crystal; space group; functional; result
Li3Cr2ZrS6; C2/m; r2SCAN; "mean Bader charge (Li) 0.90 e; mean Bader charge (Cr) 1.35 e; mean Bader charge (Zr) 2.19 e; mean Bader charge (S) -1.27 e"
ScZn2In intermetallic; #40; r2SCAN; "mean Bader charge (Sc) 1.43 e; mean Bader charge (Zn) -0.44 e; mean Bader charge (In) -0.55 e"
SrNbIr intermetallic; #129; r2SCAN; "quadrupole coupling size (Nb) 61.3 MHz; highest NQR line (Nb) 10.2 MHz"
LaRh2Al3 intermetallic; #191; r2SCAN; formation energy -0.86 eV/atom